Simulation summary

compound, symmetry, case, functional, ionization potential [eV]
CuMg9O10, C2/m, "(113) surface, ending in CuMg9O10 over CuMg9O10, from the bulk band edges", r²SCAN, 4.0
KOH·4H2O, P21/c, "(010) surface, ending in H over H and O, from the bulk band edges", HSE06, 6.8
two-layer pseudowollastonite (CaSiO3), C2/c, "(110) surface, ending in half a plane of CaO2 over O, CaSiO, O, O, CaSi and 2 O, from the bulk band edges", HSE06, 7.3
(110) AgInMg2Se4 surface, I-42m, "Mg2Se2 termination above AgInSe2, from the bulk band edges", HSE06, 6.5
Fe(IO3)3, P63, "(11-20) surface, ending in half a plane of Fe over O, from the bulk band edges", HSE06, 8.5
(010) Ca2MgMoO6 surface, P21/c, "O termination above O, from the bulk band edges", HSE06, 8.0
KSi2P3, C2/c, "(110) surface, ending in 2 P over 2 Si, from the bulk band edges", r²SCAN, 4.8
(100) O4SnTi surface, Cmmm, "O termination above TiSnO2, from the bulk band edges", HSE06, 9.3
MgB4, Pnma, "(101) surface, ending in 2 B over B, from the bulk band edges", r²SCAN, 3.6
Na2LiBe2F7, P-421m, "(100) surface, ending in F over Na, from the bulk band edges", HSE06, 10.8
PdGeSeS2, C2/m, "(20-1) surface, ending in Se over Pd, from the bulk band edges", r2SCAN+rVV10, 5.9
(110) Ag2BGaS4 surface, I-4, "S termination above AgGa, from the bulk band edges", r²SCAN, 5.9
(31-1) Bi4MnS7 surface, C2/m, "S termination above Bi, from the bulk band edges", r²SCAN, 4.9
(001) MgP4Si2Zn surface, I-4, "half a plane of MgSi termination above 2 P, from the bulk band edges", HSE06, 5.0
(31-2) silver orthovanadate surface, C2/c, "O termination above 2 O, from the bulk band edges", HSE06, 6.1
LuBiO3, C2/c, "(11-1) surface, ending in O over BiO, from the bulk band edges", r²SCAN, 7.0